Simulation summary

## Li3Tl3CaI8 in R-3m
r²SCAN+rVV10 results
field gradient Vzz (Li): -0.007 ×10²¹ V/m²
field gradient's asymmetry (Li): 0.66
quadrupole coupling size (Li): 0.0070 MHz
highest NQR line (Li): 0.0037 MHz
field gradient Vzz (Tl): -5.36 ×10²¹ V/m²
field gradient's asymmetry (Tl): 0.22

## ordered Nb$_{3}$Ga$_{0.5}$Al$_{0.5}$ in #200
DFT-r2SCAN results
field gradient Vzz (Nb): 13.5 ×10²¹ V/m²
field gradient's asymmetry (Nb): 0.24
quadrupole coupling size (Nb): 104 MHz
highest NQR line (Nb): 17.3 MHz
field gradient Vzz (Ga): 0.00 ×10²¹ V/m²
field gradient Vzz (Al): 0.00 ×10²¹ V/m²

## BaZrI$_{6}$ in #12
r²SCAN+rVV10 results
field gradient Vzz (Ba): -6.48 ×10²¹ V/m²
field gradient's asymmetry (Ba): 0.10
quadrupole coupling size (Ba): 37.0 MHz
highest NQR line (Ba): 18.5 MHz
field gradient Vzz (Zr): -0.84 ×10²¹ V/m²
field gradient's asymmetry (Zr): 0.59

## Mg$_{14}$HfSb in #38
DFT-r2SCAN results
field gradient Vzz (Hf): 9.45 ×10²¹ V/m²
field gradient's asymmetry (Hf): 0.24
quadrupole coupling size (Hf): 770 MHz
highest NQR line (Hf): 164 MHz
field gradient Vzz (Sb): -13.6 ×10²¹ V/m²
field gradient's asymmetry (Sb): 0.67

## ZrNi4Ir in F-43m
DFT-r2SCAN results
field gradient Vzz (Zr): 0.00 ×10²¹ V/m²
field gradient Vzz (Ni): 1.28 ×10²¹ V/m²
field gradient's asymmetry (Ni): 0.00
quadrupole coupling size (Ni): 5.02 MHz
highest NQR line (Ni): 2.51 MHz
field gradient Vzz (Ir): 0.00 ×10²¹ V/m²

## SrNiF$_{6}$ in #166
r²SCAN+U results
field gradient Vzz (Sr): -1.69 ×10²¹ V/m²
field gradient's asymmetry (Sr): 0.00
quadrupole coupling size (Sr): 12.5 MHz
highest NQR line (Sr): 2.08 MHz
field gradient Vzz (Ni): 0.75 ×10²¹ V/m²
field gradient's asymmetry (Ni): 0.00

## C$_{11}$H$_{20}$AuClN$_{2}$ in #15
r²SCAN+rVV10 results
field gradient Vzz (N): -4.39 ×10²¹ V/m²
field gradient's asymmetry (N): 0.18
quadrupole coupling size (N): 2.17 MHz
highest NQR line (N): 1.72 MHz
field gradient Vzz (Cl): 15.1 ×10²¹ V/m²
field gradient's asymmetry (Cl): 0.03

## Hf$_{2}$Pd$_{2}$Al in #127
DFT-r2SCAN results
field gradient Vzz (Hf): 17.2 ×10²¹ V/m²
field gradient's asymmetry (Hf): 0.47
quadrupole coupling size (Hf): 1399 MHz
highest NQR line (Hf): 293 MHz
field gradient Vzz (Pd): 11.3 ×10²¹ V/m²
field gradient's asymmetry (Pd): 0.37

## Zr$_{3}$SiN in #63
DFT-r2SCAN results
field gradient Vzz (Si): -0.90 ×10²¹ V/m²
field gradient's asymmetry (Si): 0.04
field gradient Vzz (N): -1.25 ×10²¹ V/m²
field gradient's asymmetry (N): 0.89
quadrupole coupling size (N): 0.619 MHz
highest NQR line (N): 0.603 MHz

## Fe$_{2}$Pt$_{5}$ in #15
DFT-r2SCAN results
field gradient Vzz (Fe): -1.20 ×10²¹ V/m²
field gradient's asymmetry (Fe): 0.81

## MgAg$_{6}$Ga$_{5}$ in #12
DFT-r2SCAN results
field gradient Vzz (Mg): -1.04 ×10²¹ V/m²
field gradient's asymmetry (Mg): 0.17
quadrupole coupling size (Mg): 5.02 MHz
highest NQR line (Mg): 1.50 MHz

## LaIr$_{2}$Si$_{2}$ in #139
DFT-r2SCAN results
field gradient Vzz (La): -7.16 ×10²¹ V/m²
field gradient's asymmetry (La): 0.00
quadrupole coupling size (La): 35.7 MHz
highest NQR line (La): 7.64 MHz
field gradient Vzz (Si): 1.78 ×10²¹ V/m²
field gradient's asymmetry (Si): 0.00